crystal, symmetry, functional, remark, formation energy [eV per atom], experiment
MnNi2Si, P42/mmc, DFT (PBEsol), not the ground state, -0.3, -
TaNiSi₄, F222, DFT (PBE), -, -0.1, -
TiHfCN, R3m, DFT (PBE), -, -1.4, -
HfSi5C6, P3m1, DFT (PBE), -, -0.2, -
ZnGePAs, I2₁2₁2₁, PET-OMAD-S (machine-learned potential), -, -0.2, -
Li₂AgSn, F4̄3m, DFT (PBE), doubtful: it includes the strain energy of another functional's geometry, -0.4, -
ordered ReSe₁.₅Te₀.₅, Pmn2₁, PBE+D3(BJ), -, 0.0, -
ordered Si₀.₅Ge₀.₅, C2/c, PW91, doubtful: it includes the strain energy of another functional's geometry, 0.0, -
Ti3Ag, Pm-3m, DFT (PBEsol), -, 0.1, -
Na₂CdSnS₄, I4̄2m, MACE-MPA-0 (machine-learned potential), -, -0.7, -
ZnFeO₂, P4/mmm, DFT (PBEsol), -, -0.9, -
Sn₃ZnO₄, Cm, rev-vdW-DF2, -, -1.3, -
BaTi₂SnO₆, Fm3̄m, DFT (PBEsol), -, -2.8, -
ordered In₀.₅Ga₀.₂₅Al₀.₂₅Sb, P4̄m2, r2SCAN meta-GGA, -, -0.2, -
Sc3In3AlN7, Cm, DFT (PBEsol), -, -1.0, -
ordered Sn₀.₇₅Si₀.₂₅S₂, R3̄m, DFT (PBE), doubtful: it includes the strain energy of another functional's geometry, -0.4, -
MnFePd₆, P4/mmm, DFT (PBE), -, -0.2, -
Au₂ZnSnTe₄, I4̄2m, r2SCAN meta-GGA, -, -0.2, -
ordered Al₀.₇₅In₀.₂₅P₀.₅As₀.₅, Fmm2, PET-OMAD-S (machine-learned potential), -, -0.4, -
TaTiSi₂, R3̄m, DFT (PBEsol), -, -0.3, -
BaMnSe2O7, Ama2, PBE+U, -, -1.8, -
cubic PdS₂, -, PBE+D3(BJ), -, -0.4, PdS2 (Pbca): formation enthalpy -19.4 kcal/mol (298 K)
θ-Ga₂Cu, -, DFT-LDA, -, 0.1, -
NaCl-type NaBr, -, PET-MAD-S 1.6 (machine-learned potential), -, -1.9, "formation enthalpy -361 kJ/mol (cubic, 298 K)"